intermetallic Hf2Pd3PtAu2 (space group C222) by PET-OMAD-S (machine-learned potential) -> vt (polycrystal) 2.196 km s⁻¹, elastic-constant Debye temperature TD 289.2 K
potassium indium sulfide (KInS) (space group P2_1/m) by mBEEF -> reciprocal of the direction-averaged inverse hole effective mass 0.810 m0
cadmium mercury zinc sulfide (CdHgZn2S4) (space group Cm) by r2SCAN meta-GGA -> reciprocal of the direction-averaged inverse hole effective mass 0.396 m0
Ir3Si2Al (space group P4/mmm) by r²SCAN+SOC -> E_f -0.55 eV atom⁻¹
Cs2HgTe2 (space group I4/mmm) by DFT (PBEsol) -> static k value 6.4
intermetallic ZrCuAl2 (space group Cmcm) by LDA (VWN) -> electronic DOS in a window of about ±0.2 eV centered on the Fermi energy 0.725 states/eV per atom
chromium aluminum silicide (Cr5Al4Si) (space group P4/mmm) by DFT (PBEsol) -> magnetic moment per atom 1.09 Bohr magnetons per atom
Ga3AlAsSb3 (space group Pmm2) by HSE06 hybrid DFT -> calculated Eg 0.84 eV
CTiV (space group P-3m1), m/n superlattice, m = 2, n = 2 by GFN1-xTB (tight binding) -> polycrystalline shear modulus in the Voigt-Reuss-Hill approximation 77.77 GPa, VRH Young's modulus 201.0 GPa, elastic constant C11 291.4 GPa, elastic constant C12 105.9 GPa, elastic constant C13 99.57 GPa, elastic constant C33 263.1 GPa
Y2HfIn2 (space group Immm) by SevenNet-l3i5 (machine-learned potential) (remark: doubtful: it relaxed to a cell whose proportions differ from the given one's by over 8%) -> polycrystalline shear modulus in the Voigt-Reuss-Hill approximation 21.03 GPa, VRH Young's modulus 57.09 GPa, Voigt-Reuss-Hill Poisson ratio ν_VRH 0.357, longitudinal sound velocity vl (polycrystalline) 3.621 km s⁻¹, vt (polycrystal) 1.706 km s⁻¹, elastic-constant Debye temperature TD 190.7 K
Ti2TaIr (space group P42/mmc) by r²SCAN-L -> electronic DOS in a window of about ±0.2 eV centered on the Fermi energy 1.051 states/eV per atom
iridium indium oxide (IrInO4) (space group P2_1/c) by HSE06 hybrid DFT -> average volume per atom 11.6 Å3/atom
intermetallic VPd2Ag (space group Fmmm) by r2SCAN meta-GGA -> electronic DOS in a window of about ±0.4 eV centered on the Fermi energy 0.675 states/eV per atom, max. Γ phonon freq. (computed cell) 220.3 cm⁻¹, maximum local spin moment 2.203 Bohr magnetons
tin selenide (SnSe) (space group P3m1) by rVV10 (remark: doubtful: it relaxed to a cell whose proportions differ from the given one's by over 8%) -> electronic DOS in a window of about ±0.2 eV centered on the Fermi energy 0.070 states/eV per atom
potassium magnesium tin telluride (K2MgSnTe4) (space group I-42m) by PET-OMAD-S (machine-learned potential) -> E_f -0.73 eV atom⁻¹
nickel telluride (NiTe) (space group R-3m), uniaxially strained by -2% along [1-100] by rVV10 -> lowest q = 0 optical phonon frequency ν_opt (minus sign if imaginary) 75.49 cm⁻¹
SnGe5S2Te4 (space group Cm), uniaxial strain ∥ [100]: +2%, transverse dimensions constant by HSE06 hybrid DFT -> calculated minimum direct band gap 0.707 eV, E(ε) − E(0) 2.308 meV/atom, uniaxial stress σ (positive in tension) 1.300 GPa
B3N2P (space group I-4m2) by vdW-DF3-opt1 -> lowest q = 0 optical phonon frequency ν_opt (minus sign if imaginary) 352.7 cm⁻¹
CuZnHgBTe4 (space group I-4) by r2SCAN meta-GGA -> average volume per atom 26.3 Å3/atom
ZrTa5Al3C3 (space group Cm) by PET-MAD-S 1.6 (machine-learned potential) -> polycrystalline shear modulus in the Voigt-Reuss-Hill approximation 98.68 GPa, VRH Young's modulus 243.0 GPa, max. Γ phonon freq. (computed cell) 644.0 cm⁻¹, energy of mixing ΔE_mix (reference states: Zr2AlC and Ta2AlC, both in space group R3m) 13.18 meV/atom, Voigt-Reuss-Hill Poisson ratio ν_VRH 0.231, longitudinal sound velocity vl (polycrystalline) 5.194 km s⁻¹
Rb2HCl (space group P4/mmm) by DFT-LDA -> calculated Eg 3.12 eV
intermetallic YMo5 (space group P4/mmm) by vdW-DF-cx -> average volume per atom 17.0 Å3/atom
SbNS2F6 (space group C2/m), at 2 GPa by rVV10 -> average volume per atom 15.1 Å3/atom
rock-salt PbS, +2% (111) biaxial strain, out-of-plane dimension fixed by PET-OMAD-S (machine-learned potential) -> lowest q = 0 optical phonon frequency ν_opt (minus sign if imaginary) 22.71 cm⁻¹
cadmium oxide (CdO) (space group Pm-3n) by r2SCAN meta-GGA -> lowest q = 0 optical phonon frequency ν_opt (minus sign if imaginary) 47.37 cm⁻¹, mean κ_lat (T = 300 K) 5.312 W/m-K, average lattice thermal conductivity of the isotopically pure crystal at room temperature 5.394 W/m-K
MgZnGeS4 (space group I-4) by DD-RSH-CAM -> calculated minimum direct band gap 4.184 eV
intermetallic Cu6ZnAl (space group P-6m2) by r2SCAN meta-GGA -> ab-plane electron-phonon resistivity at room temperature 4.564 μΩ-cm, ρph(300 K) along c 3.166 μΩ-cm, EPC constant λ 0.228, mean free path of electrons at room temperature 22.80 nm
InAlPSb (space group Pmm2), (001)-plane biaxial strain: -1% by r²SCAN0 -> calculated minimum direct band gap 1.715 eV
In2SnS5 (space group P1) by PBEsol+D3 (remark: doubtful: it includes the strain energy of another functional's geometry) -> E_f -0.47 eV atom⁻¹
Zn4S3Te (space group I-42m) by WC+SOC -> CBM effective mass 0.14 m0
NbW4Mo (space group C2/m), at 2 GPa by DFT (PBEsol) -> average volume per atom 15.8 Å3/atom
Ti2Zr3S4Se6 (space group P3m1) by rVV10 -> E_f -1.34 eV atom⁻¹